Calculations on Na5LiSb2 (space group P-4m2) with r2SCAN yield a volume of 24.6 Å3/atom.

Calculations on TlSr2O3Cl (space group P-6m2) with r2SCAN yield a volume of 19.8 Å3/atom.

Calculations on Al6ScGd (space group No. 225) with r2SCAN yield a volume of 18.2 Å3/atom.

Calculations on FeCuGeO4 (space group No. 74) with r²SCAN+rVV10 yield a volume of 10.4 Å3/atom.